* N(CH3)2(ads) → CH3NCH2(ads) + H(ads) on Al-terminated NiAl(100): RPBE//rev-vdW-DF2 (remark: not checked against measurements) reaction energy (each species adsorbed separately) -0.38 eV
* otherwise H-covered Si(001)-2×1, with its top layer of Ge, reaction GeH2C4H9* → GeH3* + CH2C(CH3)2(g) (β-hydride elimination; the group's β H atom goes to the Ge atom that bore the alkyl) at the two atoms of one dimer (Ge-GeH2C4H9 and Ge-H), computational cell spanning 2.36 nm^2: rev-vdW-DF2//r2SCAN+rVV10 (remark: not checked against measurements) reaction energy (to the separated products) 1.13 eV, reaction energy (to the adsorbed products, before desorption) 0.94 eV, desorption energy of the gaseous product 0.19 eV
* the reaction Mo(Cp)* → Mo(cyclo[CCHCHCHCH])* + H* on Mo/Si-terminated tetragonal MoSi2(110): RPBE//rev-vdW-DF2 (remark: this method puts whole depositions too far uphill) reaction energy (each species adsorbed separately) 0.61 eV
* Pd(111) with a terrace Cl coverage of 1.0 nm⁻², etch step *PdCl + *Cl → PdCl2(g) (the Pd is an adatom, and takes Cl from the terrace), in-plane supercell area: 1.05 nm2: rev-vdW-DF2//r2SCAN+rVV10 (remark: not checked against measurements; its electronic state is in doubt) reaction energy (to the adsorbed products, before desorption) -0.29 eV
* amorphous ZrO2 network, reaction Zr-O + H2S → Zr-SH + H-O of one molecule with one Zr-O bond, one typical bond, r = 2.13 Å, θ(Zr–O–Zr) = 123°/127° to it, nearest neighbors of attacked Zr: 7 O, of leaving O: 3 Zr: rev-vdW-DF2 on r2SCAN+rVV10 geometries (remark: the same calculation in r2SCAN+rVV10 missed its lab check on reaction energies; a learned potential made the glass; other bonds change too; the search is unsure in glasses with a metal; the molecule splits at another bond first; the attacked bond doesn't fully break) reaction energy (from the free gas and the empty glass, negative if favourable) 0.64 eV
* CH3OH(a) → CH3(a) + OH(a) on chlorine-precovered molybdenum (321) at 7.2 Cl nm⁻², periodic surface cell of 1.11 square nanometres: rev-vdW-DF2 (remark: not checked against measurements) reaction energy (each species adsorbed separately) -1.50 eV
* the reaction Al(CH3)3* + PtF6* → Al(CH3)3F* + PtF5* on Pt(111): r2SCAN+rVV10//rev-vdW-DF2 (remark: this method puts whole depositions too far uphill; a bond is so stretched that an adsorbate may be little more than its pieces) reaction energy (each species adsorbed separately) -2.16 eV
* the reaction RhO(hfac)* → Rh(hfac)* + O* on Rh(100), hfac: hexafluoroacetylacetonate: RPBE//rev-vdW-DF2 (remark: this method puts whole depositions too far uphill; a bond is so stretched that an adsorbate may be little more than its pieces) reaction energy (each species adsorbed separately) 0.09 eV
* bare Co(0001) surface, reaction NMe2* → MeN=CH2* + H* (ligand's decomposition on a metal; following HNMe2 → NMe2* + H), 0.84 nm² simulation cell: r2SCAN+rVV10 (remark: not checked against measurements) reaction energy 0.02 eV, reaction energy (to the product, at the best site found) -0.23 eV
* SiF3I(ads) → SiF3(ads) + I(ads) on Si-terminated Mo5Si3(110): optB88-vdW//rev-vdW-DF2 (remark: not checked against measurements) reaction energy (each species adsorbed separately) -1.87 eV
* reaction HfCp2NCl* → HfCp2N* + Cl* on Hf/N-terminated HfN(100): optB88-vdW//rev-vdW-DF2 (remark: this method puts whole depositions too far uphill; an adsorbate's ring lies on the surface, and has nearly left its metal) reaction energy (each species adsorbed separately) -0.46 eV
* amorphous SrTiO3 network, reaction Ti-O + HF → Ti-F + H-O of one molecule with one Ti-O bond, local environment of one typical 1.78 Å bond: 4 O around the attacked Ti, 1 Ti and 3 Sr around the departing O, with angles of 99°, 108° and 133° to the bond at the latter: r2SCAN+rVV10 (remark: this method missed its lab check on reaction energies; a learned potential made the glass; other bonds change too; the search is unsure in glasses with a metal; the molecule splits at another bond first; the attacked bond doesn't fully break) reaction energy (from the free gas and the empty glass, negative if favourable) -1.44 eV
* reaction Co(tmeda)Cl2* → Co(CH3N(CH2)CH2CH2N(CH3)CH3)Cl2* + H* on Si-terminated CoSi2(111), tmeda: tetramethylethylenediamine: optB88-vdW//rev-vdW-DF2 (remark: this method puts whole depositions too far uphill) reaction energy (each species adsorbed separately) 0.20 eV
* reaction H2* + I* → HI* + H* on Al-terminated D023-ZrAl3(110): RPBE//rev-vdW-DF2 (remark: not checked against measurements) reaction energy (each species adsorbed separately) 1.44 eV
* NH3* → NH2* + H* step on a θ-CuAl2(101) slab with mixed Al/Cu termination: RPBE//rev-vdW-DF2 (remark: not checked against measurements) reaction energy (each species adsorbed separately) -0.24 eV
* NiSi(010) surface step SiFI2(ad) → SiI2(ad) + F(ad) (Ni/Si-terminated, cell edges b < a < c): rev-vdW-DF2 (remark: not checked against measurements) reaction energy (each species adsorbed separately) -0.73 eV
* clean InN(0001)-(2×2) surface with In adatoms, reaction CH4(g) → CH3* + H* (dissociative adsorption; CH3 goes to the In rest atom and H to the In adatom) at an adatom and the nearest rest atom (bare In and bare In), 1.30 nm² simulation cell: HSE06-D3(BJ)//r2SCAN+rVV10 (remark: not checked against measurements; its electronic state is in doubt; the path was followed in a higher electronic state) reaction energy (from the separated reactants to the product) -0.42 eV
* (101) face of α-cristobalite (SiO2) bearing 4.9 single silanols (≡Si–OH) per square nanometre, reaction O-SiH(NMe2)2* + OH → O-SiH(NMe2)(NMeCH2)* + H2O (hydrogen abstraction by a radical; following O-H* + SiH(NMe2)3 → O-SiH(NMe2)2* + HNMe2; the grafted Si is bonded to one O of the surface), computational cell spanning 1.63 nm^2: RPBE//r2SCAN+rVV10 (remark: not checked against measurements) reaction energy (from the separated reactants to the separated products) -1.21 eV, reaction energy (from the separated reactants to the adsorbed products, before desorption) -1.59 eV, desorption energy of the gaseous product 0.39 eV
* slab of Ge(111) whose top-layer atoms are each capped with one H, etch step (*Ge)SiHCl2 → *GeH + SiCl2(g) (SiCl2 leaving), lateral cell size: 1.25 nm²: rev-vdW-DF2//r2SCAN+rVV10 (remark: r2SCAN+rVV10 missed its lab check on desorption) reaction energy (to the separated products) 1.89 eV
* AlMe2Cp(a) → AlMeCp(a) + CH3(a) over Al/Ru-terminated RuAl (110): optB88-vdW//rev-vdW-DF2 (remark: this method puts whole depositions too far uphill; an adsorbate's ring lies on the surface, and has nearly left its metal) reaction energy (each species adsorbed separately) 0.01 eV
* otherwise unpassivated GaSb(110) surface, reaction AsH2* + H* → AsH* + H2(g) (elimination from an adsorbed fragment; the group's H leaves with the other site's H) at two bonded surface atoms (Ga-AsH2 and Sb-H), 1.58 nm² simulation cell: r2SCAN+rVV10 (remark: not checked against measurements; the path's product lies well above the lowest) reaction energy (to the separated products) 0.47 eV, reaction energy (to the adsorbed products, before desorption) 0.43 eV, desorption energy of the gaseous product 0.04 eV
* a-Si:H (10% H, H12Si108 cell), reaction Si-H + HCl → Si-Cl + H2 of one molecule with one Si-H bond, search over bonds of this kind, lowest result: r2SCAN on r2SCAN+rVV10 geometries (remark: the same calculation in r2SCAN+rVV10 missed its lab check on reaction energies; a learned potential made the glass; some cells of the glass have a lower form) reaction energy (from the free gas and the empty glass, with the by-product removed to the gas, negative if favourable) -0.74 eV
* (001) surface of monoclinic HfO2, hydroxylated with 7.6 bridging OH per nm², reaction O-H* + O-Sn(NMe2)3* → (O)2Sn(NMe2)2* + HNMe2 (later ligand exchange; following O-H* + Sn(NMe2)4 → O-Sn(NMe2)3* + HNMe2; the grafted Sn is bonded to two O and one OH of the surface), computational cell spanning 1.06 nm^2: r2SCAN+rVV10 (remark: not checked against measurements) reaction energy (to the separated products) 0.53 eV, reaction energy (to the adsorbed products, before desorption) -0.70 eV, desorption energy of the gaseous product 1.23 eV
* reaction Ru(dmpd)2* + O* → Ru(dmpd)* + CH3C(CH2)CHC(CH3)CH2O* on Ru(10-11), dmpd: 2,4-dimethylpentadienyl: RPBE//rev-vdW-DF2 (remark: this method puts whole depositions too far uphill) reaction energy (each species adsorbed separately) -1.79 eV
* reaction SiH4* + F* → SiH3* + HF* on Si-terminated IrSi(011) (axes b < a < c) precovered with 5.1 F per nm², periodic surface cell of 1.57 square nanometres: RPBE//rev-vdW-DF2 (remark: not checked against measurements; an adsorbed state may be short-lived; it may split as it lands; the surface itself rearranges; the layer rearranges into a higher form than its reference, and a lower one may exist) reaction energy (each species adsorbed separately) -1.11 eV
* decomposition of SiHCl3* into SiHCl2* and Cl* over Si-terminated C54 TiSi2(111) with C6H6 preadsorbed at 1.7 × 10¹⁴ cm⁻², periodic surface cell of 1.82 square nanometres: r2SCAN+rVV10//rev-vdW-DF2 (remark: not checked against measurements; an adsorbed state may be short-lived) reaction energy (each species adsorbed separately) -0.61 eV
* the reaction Sc(cyclo[CCHCHCHCH])(Me-amd)(Cp)* → Sc(Me-amd)(Cp)* + cyclo[CCHCHCHCH]* on Sc/Si-terminated ScSi(010) (axes c < a < b), Me-amd: N,N'-dimethylacetamidinate: rev-vdW-DF2 (remark: this method puts whole depositions too far uphill; an adsorbate's ring lies on the surface, and has nearly left its metal) reaction energy (each species adsorbed separately) -0.04 eV
* amorphous TiO2 network, reaction Ti-O + CH3OH → Ti-OCH3 + H-O of one molecule with one Ti-O bond, one typical bond, r = 1.96 Å, θ(Ti–O–Ti) = 99°/102° to it, nearest neighbors of attacked Ti: 6 O, of leaving O: 3 Ti: r2SCAN on r2SCAN+rVV10 geometries (remark: the same calculation in r2SCAN+rVV10 missed its lab check on reaction energies; a learned potential made the glass; other bonds change too; the search is unsure in glasses with a metal; the attacked bond doesn't fully break) reaction energy (from the free gas and the empty glass, negative if favourable) 3.06 eV
* H2* + F* → HF* + H* at the (110) facet of RhAl terminated by both Al and Rh, with 9.9 F per nm² already preadsorbed, periodic surface cell of 1.01 square nanometres: rev-vdW-DF2 (remark: not checked against measurements; the surface itself rearranges; it may split as it lands; the layer rearranges into a lower form than its reference; the layer has a lower arrangement that the search missed; the search may have missed a lower arrangement of the layer; may include a further rebuilding of the surface) reaction energy (each species adsorbed separately) 0.41 eV
* the reaction Ni(dmap)2* → Ni(CH3N(CH3)CH2C(CH3)O)(dmap)* + H* on Ni(111), dmap: 1-dimethylamino-2-propoxide: r2SCAN+rVV10//rev-vdW-DF2 (remark: this method puts whole depositions too far uphill) reaction energy (each species adsorbed separately) -0.34 eV
* cyclo[CCHCH(O)CHCH](ads) + O(ads) → cyclo[CCCHCH(O)CH](ads) + OH(ads) on Ir(100): RPBE//rev-vdW-DF2 (remark: not checked against measurements) reaction energy (each species adsorbed separately) -0.12 eV
* mono-I-terminated Si(100)-(2×1) (one I bonded to each dimer atom), etch step (*Si)2(*SiI)SiI + I(g) → Si-I-Si, with the radical bridging the two atoms whose bond has parted (I• breaking the Si-Si back bond), in-plane supercell area: 1.18 nm2: rev-vdW-DF2//r2SCAN+rVV10 (remark: not checked against measurements; includes the strain of a crowded layer; other bonds change too; without the halogen atom's spin-orbit coupling) reaction energy (from the separated reactants to the product) 0.68 eV